Simulation summary

At the GGA-PBEsol level, orthorhombic RaAg2SiSe4 (001) (I222) (8.4 Å thick layer) shows a VBM depth below vacuum of 5.06 eV. According to GGA-PBEsol, orthorhombic NaCaClBr2 (100) (Cmcm) (8.2 Å thick layer) has a VBM depth below vacuum of 6.22 eV. At the HSE level, a freestanding sheet of Ca2MnI6 shows a VBM depth below vacuum of 7.10 eV. At the r²SCAN+D3(BJ) level, the (001) surface of Ca2CdO3 (Immm) (5.0 Å film) shows a VBM depth below vacuum of 3.02 eV.